Within r2SCAN meta-GGA, a Ga atom (bonded to 4 O; 3.88 Å from the defect) at an O vacancy (charge +2; the missing O was bonded to 2 Ga and 1 Zn; nearest metals Zn at 2.5 Å, Ga at 2.9 Å, Ga at 2.9 Å, Zn at 2.9 Å and Ga at 3.1 Å) in amorphous gallium zinc oxide with an atomic Ga:Zn ratio of 1:1 (remark: such values missed their lab check; a learned potential made the glass; includes a lasting rearrangement of the glass) is found to have a C_Q(⁷¹Ga) of -6.6 MHz and a quadrupolar asymmetry of 0.30.
Within HSE06 hybrid DFT, Mg on Al's site next to Si on Al's site in alpha-Al2O3 (R-3c) (in its lowest form at each charge) (remark: not checked against measurements) is found to have a hydrostatic strain-induced shift in formation energy for charge state q = 0 at ΔV/V = -1.5% of 21 meV, a hydrostatic strain-induced shift in formation energy for charge state q = 0 at ΔV/V = +1.5% of -23 meV, a change in defect formation energy at -2% biaxial strain in the (001) plane for charge state 0 of 36 meV, a change in defect formation energy at +2% biaxial strain in the (001) plane for charge state 0 of -49 meV, a formation enthalpy change of the defect in charge state 0 with uniaxial loading along [100] to -1% strain, preferred orientation of 6 meV and a formation enthalpy change of the defect in charge state 0 with uniaxial loading along [100] to +1% strain, preferred orientation of -9 meV.
Within r2SCAN meta-GGA, Zn on Cu sites at the (211) twin boundary in θ-CuAl2 (ground-state solute position, one solute per 0.74 nm² of boundary) is found to have a shortest Zn-Cu distance from the solute of 2.37 angstrom, a shortest Zn-Al distance from the solute of 2.60 angstrom, a Bader charge on the Zn solute atom of -0.76 e and a Voronoi polyhedral volume of the Zn solute atom of 13.3 Å3.
Ca on Al's site next to a vacancy of N in wurtzite AlN (P63mc) (net spin 0 μB at charge 0 and 1 μB at charge -1) was studied in r2SCAN meta-GGA (remark: such energies were too low in their lab check), where its E_em for electron capture at q = 0 (vertical, if radiative) equals 0.13 eV, its vertical absorption energy for exciting an electron from the defect at charge -1 to the conduction band equals 1.71 eV, its vertical luminescence energy for valence-band hole capture, initial defect charge -1 equals 3.19 eV and its optical ionization energy (vertical) for hole detrapping from charge 0 equals 4.78 eV.
Within PBEsol ΔSCF on r2SCAN+rVV10 geometries, a C atom (bonded to H and 2 O) of intact adsorbed HCOOH on clean (110) surface of InP (surface concentration Γ = 0.68 nm⁻²) (remark: not checked against measurements; less sure, as electrons probably drifted into a level that the hole pulls down) is found to have a C 1s binding energy shift vs. gaseous HCOOH (reference C bonded to H and 2 O) of -2.35 eV.
Sulfur replacing oxygen (S_O) in wurtzite ZnO (No. 186) (charge +1, spin 1/2, about C1 symmetry, nucleus: O with 4 Zn at 1.94 to 2.00 Å, 3.27 Å from the atom with the most spin, mean of 2 alike) was studied in r2SCAN on HSE06 geometries (remark: this charge is never the stable one; not fully relaxed; probably depends on the cell's size; sensitive to the k-mesh), where its oxygen-17 quadrupole coupling constant (QCC) equals 0.17 MHz and its Voronoi atomic spin population ρ equals 0.042 electrons.
Within r2SCAN+rVV10, a top Hf atom (originally bonded to 6 F; already out on the surface, 6.3 Å from its lattice site) carrying 2 NMe2 (the surface has 2 F fewer) on fluorinated monoclinic HfO2(-111), with 18.3 F per nm² (in a rebuilt form of the surface, 1.31 nm² cell) (remark: includes a rearrangement of the surface; the surface has many rebuilt forms, and lower ones may exist; the surface is metastable, as it has a lower form) is found to have a q_Bader(Hf) of 2.58 e, a total Bader charge of the ligands of -0.94 e, a Δz of the Hf atom (positive outward) of -0.51 angstrom, a shortest Hf–surface bond length of 2.14 angstrom and a number of surface atoms still bonded to the Hf atom of 4.
diffusion of C within the plane of the Σ3 (112)/[1-10] symmetric tilt GB of FCC Ir was studied in DFT (PBEsol) (remark: the same calculation in r2SCAN missed its lab check), where its activation energy for diffusion along [1-10] (including any defect formation energy) equals 0.49 eV, its activation energy for diffusion along [11-1] (including any defect formation energy) equals 2.04 eV, its activation energy in the easiest direction minus the bulk value equals -1.24 eV and its difference between grain-boundary and bulk activation energies plus segregation energy (lowest-barrier direction) equals -2.36 eV.
An ordered monolayer of the silanetriol C6H3F5O3Si (O-H* + R-Si(OH)3 → O-Si(OH)2R* + H2O, R = pentafluorophenyl) on SiO2(0001) (α-quartz, 9.7 geminal SiOH/nm²) (coverage 2.44 molecules nm⁻², 1 per surface cell) was studied in rev-vdW-DF2 (remark: this kind of calculation missed its lab check; such changes were mostly too negative; the silanes aren't cross-linked), where its coating-induced work function change Δφ from the vacuum level shift under flat-band conditions equals 0.10 eV.
the polar orthorhombic Pca21 phase of HfO2 codoped with nitrogen on 3.12% and hydrogen on 3.12% of the anion sites (fully relaxed Hf32O60N2H2 supercell) was studied in DFT (PBEsol) (remark: not checked against measurements), where its cell parameter a equals 5.222 angstrom, its b lattice parameter equals 5.020 angstrom and its cell length c equals 5.054 angstrom.
Within r2SCAN+rVV10, the removal of one surface atom as H2O(g) on hydroxylated anatase-phase TiO2(001), 4.7 terminal OH per nm², after adsorbing 4.7 HF per nm² (surface unit cell of 1.28 nm²) (remark: not checked against measurements; a rebuilt layer, which a real surface needn't reach; an upper bound) is found to have a ΔE_rem (minimum over sites found, any ligands supplied by the surface) of 0.89 eV.
Within DFT (PBEsol), H diffusion along the Σ17 (530)[001] symmetric tilt grain boundary in bcc Mo (remark: the same calculation in r2SCAN missed its lab check) is found to have a segregation energy, E_seg, with respect to the most stable bulk site in Mo (negative for attraction) of -0.85 eV.
Iridium replacing silicon (Ir_Si) in zinc-blende Si0.5Ge0.5 (ordered alloy, total magnetic moment 1 μB for q = 0 and 0 μB for q = -1) was studied in r2SCAN meta-GGA (remark: the same atoms are lower as another defect; the spin is unsure), where its generalised configuration coordinate offset ΔQ between the 0 and -1 charge states equals 2.99 amu^½ Å and its peak atomic displacement for the 0/-1 charge-state pair equals 0.13 angstrom.
interstitial H in a non-crystalline In-W-Zn mixed oxide (In:W:Zn = 3:1:2 by moles of metal) (sample-averaged) was studied in r2SCAN + transition-state theory (remark: a learned potential made the glass; the activation energy is too high, to judge by measurements on In-Ga-Zn oxides), where its log10 of the effective defect diffusivity in cm²/s at 100 °C, Fermi level at the conduction band minimum, including trapping at charge -1 equals -18.9, its log10 of the effective defect diffusivity in cm²/s at 200 °C, Fermi level at the conduction band minimum, including trapping at charge -1 equals -15.2, its log10 of the effective defect diffusivity in cm²/s at 300 °C, Fermi level at the conduction band minimum, including trapping at charge -1 equals -12.9 and its log10 of the effective defect diffusivity in cm²/s at 400 °C, Fermi level at the conduction band minimum, including trapping at charge -1 equals -11.2.
A Zn atom (bonded to 4 O at 1.89 to 2.12 Å) in amorphous In-Zn oxide (In:Zn = 5:1) (defect-free, quenched sample 5) was studied in r2SCAN meta-GGA (remark: such values missed their lab check; a learned potential made the glass; the sign means little, as η is near 1), where its ⁶⁷Zn quadrupole coupling constant (C_Q) equals -15.0 MHz and its quadrupolar asymmetry equals 0.94.
Within ωB97M-V/SMD//B3LYP-D4, SiF3-CF3 in an aqueous medium (reactant state, dash marks the bond to be attacked) is found to have a Si–C(leaving group) Wiberg bond index of 0.72, an IAO charge on the central Si atom of 2.01 e, a leaving-carbon IAO charge of 0.57 e, an E_HOMO of -12.898 eV and a LUMO eigenvalue (state may have diffuse character) of 0.745 eV.